Calculated properties

Crystal, Symmetry, Method, Result
TmPd₂Si, Pnma, DFT (r2SCAN), mean Bader basin volume (Tm) 14.7 Å³; mean Bader basin volume (Pd) 19.6 Å³; mean Bader basin volume (Si) 14.2 Å³
K₃SnGe₂Br₉, P3̄m1, r2SCAN+rVV10, mean Bader basin volume (K) 26.1 Å³; mean Bader basin volume (Sn) 21.5 Å³; mean Bader basin volume (Ge) 16.5 Å³; mean Bader basin volume (Br) 41.0 Å³
K₂TcI₆ (potassium hexaiodotechnetate), P2₁/c, r2SCAN+rVV10, mean Bader basin volume (K) 22.7 Å³; mean Bader basin volume (Tc) 16.0 Å³; mean Bader basin volume (I) 47.0 Å³
ScHfRu₂, P4/mmm, DFT (r2SCAN), mean Bader basin volume (Sc) 10.1 Å³; mean Bader basin volume (Hf) 12.8 Å³; mean Bader basin volume (Ru) 21.7 Å³
BiNiNpO₆, P3̄1c, r2SCAN+U, mean Bader basin volume (Bi) 17.7 Å³; mean Bader basin volume (Ni) 8.8 Å³; mean Bader basin volume (Np) 13.1 Å³; mean Bader basin volume (O) 13.9 Å³
francisite-type YCu₃O₂(SeO₃)₂Cl, -, r2SCAN+U, mean Bader basin volume (Y) 12.5 Å³; mean Bader basin volume (Cu) 10.5 Å³; mean Bader basin volume (Se) 15.2 Å³; mean Bader basin volume (Cl) 30.3 Å³; mean Bader basin volume (O) 13.0 Å³
BaNi2Zn3, Cmcm, DFT (r2SCAN), mean Bader basin volume (Ba) 25.9 Å³; mean Bader basin volume (Ni) 15.4 Å³; mean Bader basin volume (Zn) 16.4 Å³
LaPd₆Pt₆, Immm, DFT (r2SCAN), mean Bader basin volume (La) 19.6 Å³; mean Bader basin volume (Pd) 16.1 Å³; mean Bader basin volume (Pt) 17.1 Å³